Calculated properties

1. MnAl (Pm-3m), +0.75% [111] uniaxial strain: r2SCAN mean density of states in a window of roughly ±0.2 eV centred on EF 0.509 states/eV per atom, mean carrier speed at the Fermi energy 5.670 10⁵ m/s, degree of spin polarisation around EF -36.22 %, maximum site-projected spin moment 3.193 μ_B; vs experiment: unstrained MnAl (τ, P4/mmm): ordered moment = 1.94 μB (for Mn)
2. KCaTa₂O₆ (Cmmm): r2SCAN mean density of states in a window of roughly ±0.2 eV centred on EF 0.173 states/eV per atom
3. MnOs₆Ga (P-6m2): PBEsol mean density of states in a window of roughly ±0.2 eV centred on EF 1.044 states/eV per atom
4. Lu (P6₃/mmc), +0.75% [11-20] uniaxial strain: vdW-DF2 mean density of states in a window of roughly ±0.2 eV centred on EF 1.788 states/eV per atom, mean carrier speed at the Fermi energy 2.831 10⁵ m/s, strain energy 0.351 meV atom⁻¹, tension-positive uniaxial stress 0.555 GPa
5. MgMoF6 (Fm-3m): PBEsol mean density of states in a window of roughly ±0.2 eV centred on EF 0.861 states/eV per atom, degree of spin polarisation around EF 100 %, maximum site-projected spin moment 1.689 μ_B
6. TaRhNi₄ (F-43m), (111) plane strained biaxially by +2%: r2SCAN mean density of states in a window of roughly ±0.2 eV centred on EF 1.053 states/eV per atom, strain energy 12.78 meV atom⁻¹, mean biaxial stress (tension positive) 8.185 GPa
7. YPd₂Zn (R-3m): LAK mean density of states in a window of roughly ±0.2 eV centred on EF 0.462 states/eV per atom, mean carrier speed at the Fermi energy 6.284 10⁵ m/s
8. LaLiIn₅ (P4/mmm): r2SCAN+SOC mean density of states in a window of roughly ±0.2 eV centred on EF 0.378 states/eV per atom